Q: What does r2SCAN give for Ni replacing Pd in cubic Pd$_2$AgSn [Fm-3m] (doped with 6.25% nickel)?
A: The density of states N(E) averaged over approximately E$_F$ ± 0.4 eV is 0.363 states/eV per atom.

Q: What does vdW-DF3-opt2 give for O replacing N (site 2 of 2) in rhombohedral Hf$_5$N$_4$ [R-3m] (1 of 16 replaced)?
A: The density of states N(E) averaged over approximately E$_F$ ± 0.4 eV is 0.418 states/eV per atom.

Q: What does PBEsol+DMFT give for a (100) film of Y2Ni2Sn (about 7 Å thick (on the ordered crystal's own axes), with Ir for the outermost Ni)?
A: The largest long-lived d-shell local moment in the paramagnetic state is 0.085 μ_B, the maximum equal-time d-shell moment is 0.994 μ_B and the QP mass enhancement is 1.095.

Task: estimate the HSE06 result for Ge replacing Al (site 1 of 2) in rhombohedral Ga$_2$AlAs$_3$ [R3] (1 of 8 replaced) (remark: doubtful).
Answer: total magnetic moment per cell 0.250 μ_B and largest atomic spin magnetic moment 0.033 μ_B

Q: What does PBEsol give for the (11-20) surface of Cr2TaNbC4 [R-3m] (4.6 Å film)?
A: The γ$_{surf}$ is 3.20 J m-2.

Task: estimate the MN12-SX result for W3MoS7Se [Pm].
Answer: computed largest gap near E$_F$ 1.316 eV and computed occupied-unoccupied gap 1.316 eV

Task: estimate the r2SCAN result for a (11-20)-oriented surface of hexagonal Ni$_5$Cu [P-6m2] (4.9 Å thick).
Answer: γ$_{surf}$ 2.35 J m-2

Task: estimate the LDA result for a (11-20)-oriented surface of rhombohedral Sc$_2$In$_2$S [R-3m] (8.7 Å thick).
Answer: electron work function 3.40 eV

Q: What does HSE06 give for Sc replacing Pt (11-fold site) in trigonal Pt$_2$Si [P31m] (1 of 18 replaced)?
A: The density of states N(E) averaged over approximately E$_F$ ± 0.4 eV is 0.149 states/eV per atom.

Task: estimate the PBEsol result for Li substituting for Cu in RuCu2Al6 [P-3m1] (1 in 8).
Answer: density of states N(E) averaged over approximately E$_F$ ± 0.4 eV 0.396 states/eV per atom

Task: estimate the MS2 result for Nb3Sb [Pm-3n].
Answer: density of states N(E) averaged over approximately E$_F$ ± 0.4 eV 0.714 states/eV per atom

Q: What does PBEsol give for the (100) surface of Ti2Mo2N3 [I4/mmm] (4.2 Å film)?
A: The γ$_{surf}$ is 1.84 J m-2.

Q: What does r²SCAN+rVV10 give for Sb replacing S (site 1 of 3) in orthorhombic Ba$_2$HgS$_3$ [Pnma] (1 of 24 replaced)?
A: The total magnetic moment per cell is 1 μ_B and the largest atomic spin magnetic moment is 0.359 μ_B.

Task: estimate the r2SCAN result for monoclinic Ni$_4$CuAuAl$_{10}$ [C2].
Answer: density of states N(E) averaged over approximately E$_F$ ± 0.4 eV 0.287 states/eV per atom and excess enthalpy over a mechanical mixture of P2 Ni$_2$CuAl$_5$ and P2 Ni$_2$AuAl$_5$ -1.043 meV per atom

Task: estimate the LDA result for a neutral Sr vacancy defect (site 1 of 2) in rhombohedral Sr$_4$N$_2$BrI [R-3m] (32-atom supercell, elemental reference states) (remark: doubtful: it includes the strain energy of another functional's geometry).
Answer: formation energy E$_f$ 5.38 eV

Task: estimate the HSE06 result for Si replacing As in tetragonal ScPd$_5$As [P4/mmm] (1 of 4 replaced).
Answer: substitution energy E$_{sub}$ -0.78 eV

Task: estimate the rVV10 result for TiReMoS3Se3 [Cm].
Answer: volume 20.1 Å³ per atom

Task: estimate the AM05 result for the (10-10) surface of CoNiAs [P-62m] (5.2 Å film).
Answer: electron work function 4.52 eV

Task: estimate the PET-OMAD-S (machine-learned potential) result for a (001)-oriented surface of orthorhombic TiCuB [Cmcm] (7.5 Å thick).
Answer: γ$_{surf}$ 2.91 J m-2

Task: estimate the HSE06 result for a (10-11)-oriented surface of hexagonal ZnTiO$_3$ (12.5 Å thick).
Answer: γ$_{surf}$ 1.11 J m-2

Task: estimate the r2SCAN result for Mn replacing Mg in antifluorite Mg$_2$C (1 of 32 replaced).
Answer: total magnetic moment per cell 5 μ_B and largest atomic spin magnetic moment 4.045 μ_B

Q: What does LDA give for a neutral Zr vacancy defect (8-fold site) in tetragonal ScZr$_3$Sn$_2$ [P-4m2] (24-atom supercell, elemental reference states) (remark: doubtful: it includes the strain energy of another functional's geometry)?
A: The formation energy E$_f$ is 1.60 eV.

Q: What does r²SCAN+rVV10 give for In substituting for W in Ta2NbWS8 [P-6m2] (1 in 4)?
A: The a is 3.328 Å, the cell parameter along the c axis is 24.62 Å, the average distance from the dopant site to its 6 nearest neighbors is 2.574 Å and the ΔV$_{atom}$/V$_{atom}$ is 2.180 %.

Q: What does r²SCAN+rVV10 give for a nanosheet of monoclinic Pt$_2$SSe$_2$Te [P2$_1$] (1-layer-thick film)?
A: The computed band gap E$_g$ is 1.76 eV.

Task: estimate the r2SCAN result for a neutral He interstitial defect in monoclinic ZnInF$_5$ [C2/c] (28-atom host supercell).
Answer: maximum displacement of a host atom from its unrelaxed position 0.221 Å

Q: What does BLYP give for the (10-10) surface of PtAgBi2 [P-3m1] (7.7 Å film) (remark: doubtful: it includes the strain energy of another functional's geometry)?
A: The γ$_{surf}$ is 0.24 J m-2.

Q: What does HISS give for monoclinic HfV$_2$SnS$_8$ [Pm]?
A: The largest atomic spin magnetic moment is 1.109 μ_B.

Q: What does HSE06 give for rhombohedral LuIn$_8$As$_9$ [R3m] (dopants far apart)?
A: The a is 13.02 Å, the cell parameter along the c axis is 21.28 Å and the shortest Lu–Lu distance is 7.019 Å.

Q: What does PBEsol give for a neutral Al vacancy (site 1 of 6) in Al6P3As2Sb [Cm] (36-atom cell) (remark: doubtful: the moment doesn't fit the electron count, so bands are partly filled on this k-mesh)?
A: The computed largest gap near E$_F$ is 0.295 eV and the computed occupied-unoccupied gap is 0.000 eV.

Task: estimate the HSEsol result for a slab model of the (11-20) surface of Mn$_2$FeCo (approximately 7 Å thick, with Ni on the outermost Mn sites) (remark: doubtful).
Answer: electron work function 4.02 eV

Task: estimate the HSE12s result for the (110) surface of MgZrPtAg [F-43m] (4.6 Å film) (remark: doubtful: it includes the strain energy of another functional's geometry).
Answer: γ$_{surf}$ 1.25 J m-2

Task: estimate the vdW-DF2 result for a (001) film of LaZn2In (about 8 Å thick (on the ordered crystal's own axes), with Al for the outermost In).
Answer: density of states N(E) averaged over approximately E$_F$ ± 0.2 eV 0.674 states/eV per atom